Simulation summary

Compound & Symmetry & Functional & Result \\
\hline
V2Mo2O11 & C2 & a learned potential, harmonic, on a structure that the potential relaxed and DFT didn't & lowest optical phonon at Γ (negative if imaginary) by a learned potential 69 cm⁻¹; highest phonon at Γ without the LO shift by a learned potential 994 cm⁻¹; lowest phonon among the waves that double the cell (negative if imaginary) by a learned potential -76 cm⁻¹; most imaginary phonon (negative, or 0 if there is none) by a learned potential -76 cm⁻¹; top of the phonon spectrum by a learned potential 1060 cm⁻¹ \\
V2ZnGa4 & P4/mbm & r2SCAN+rVV10 & density 7.14 g/cm³; energy above competing phases 3 meV/atom; cohesive energy 3.64 eV/atom; states at Fermi level 0.17 per eV per atom \\
HfZrTc & I4mm & DFT-r2SCAN & formation energy -0.32 eV/atom \\
TiLi$_2$N$_2$ & P-3m1 & DFT-r2SCAN & computed band gap 1.18 eV \\